Calculated properties

When MgZn2CdTe2Se2 (Pm) is calculated with PET-MAD-S 1.6+D3(BJ) (machine-learned potential), the elastic Debye temperature is 213.7 K.

We ran DFT-PBEsol on Ag2ZnTiTe4 (I-4) and found that its elastic Debye temperature is 141.7 K.

We ran DFT-PBEsol on CeIr (P6_3/mmc) and found that its elastic Debye temperature is 194.0 K.

When Ti2Ag3 (C2/m) is calculated with DFT-PBEsol, the elastic Debye temperature is 290.2 K.

We ran DFT (LDA) on In2SeBr6 (I4/m) and found that its elastic Debye temperature is 129.4 K.

We ran DFT-PBEsol on SrLuCuS3 (Cmcm) and found that its elastic Debye temperature is 251.1 K.

When NaIrS2 (P-3m1) is calculated with DFT-PBEsol, the elastic Debye temperature is 316.1 K.

When TiCoAl2 (P4/mmm) is calculated with DFT-PBEsol, the elastic Debye temperature is 593.4 K.

We ran DFT-PBEsol on Ru2PtNi (P4mm) and found that its elastic Debye temperature is 461.8 K.

When TaTiMo2Si4 (Pm) is calculated with DFT-PBEsol, the elastic Debye temperature is 513.6 K.

We ran DFT-HSE06 on Sr2Au3Ga (Pmm2) and found that its elastic Debye temperature is 146.8 K.

We ran DFT-PBEsol on Sr3SeTe2 (P-3m1) and found that its elastic Debye temperature is 226.2 K.

When LaScAl2 (Fm-3m) is calculated with DFT-PBEsol, the elastic Debye temperature is 357.7 K.

We ran DFT-PBEsol on Sc3InO6 (P-3m1) and found that its elastic Debye temperature is 537.8 K.

When K2MgSiS4 (I-42m) is calculated with DFT-PBEsol, the elastic Debye temperature is 301.7 K.

We ran DFT-PBEsol on Ti4CN3 (Cmmm) and found that its elastic Debye temperature is 967.5 K.

We ran DFT-PBEsol on Ba3Cd3SbAs2H3 (R3) and found that its elastic Debye temperature is 249.2 K.

When MgZnPbSnS4 (P2/m) is calculated with DFT-PBEsol, the elastic Debye temperature is 284.6 K.

We ran DFT (LDA) on LaSb2O4Br (P4/mmm) and found that its elastic Debye temperature is 335.4 K.

We ran HSE03 on NaCuS (P6_3/mmc) and found that its elastic Debye temperature is 335.8 K.

We ran DFT-PBEsol on SnZrBr6 (R-3) and found that its elastic Debye temperature is 160.3 K.

When LiTaO2 (P6_3/mmc) is calculated with DFT-PBEsol, the elastic Debye temperature is 538.2 K.

We ran DFT-HSE06 on K2HfWO6 (Fm-3m) and found that its elastic Debye temperature is 590.2 K.

We ran DFT-PBEsol on LiSrBi (P4/nmm) and found that its elastic Debye temperature is 210.4 K.